crystal	case	functional	length of the newly formed O-H bond in the product [Å]
α-cristobalite SiO2(101) with a single-silanol density of 4.9 × 10^14 cm⁻²	etch step (*O)SiF3 + HF(g) → *OH + SiF4(g) (HF breaking the last Si-O back bond; once the site has reacted with 2 HF), surface unit cell of 1.63 nm²	r²SCAN+rVV10	0.98